DFT results

ZrHf$_2$C$_2$ (R$\bar{3}$m) by DFT-r2SCAN → formation energy -0.87 eV per atom
ThLa$_2$H$_6$ (I4/mmm) by DFT-r2SCAN → formation energy -0.69 eV per atom
Tl2Ag2ThSe4 (C2/m) by DFT-r2SCAN → formation energy -0.94 eV per atom
Fe$_{15}$Re (Pm$\bar{3}$m) by DFT-r2SCAN → formation energy 0.03 eV per atom
SmFe2H6 (P6/mmm) by DFT-r2SCAN → formation energy -0.32 eV per atom
SrZrO3 (Pnma) by DFT-r2SCAN → formation energy -3.60 eV per atom; vs observed: formation enthalpy -1778.2 kJ/mol, or -3.686 eV/atom (298 K)
BeWO4 (P2/c) by DFT-r2SCAN → formation energy -2.40 eV per atom
CaSb$_4$Te$_7$ (P$\bar{3}$m1) by r2SCAN+rVV10 → formation energy -0.41 eV per atom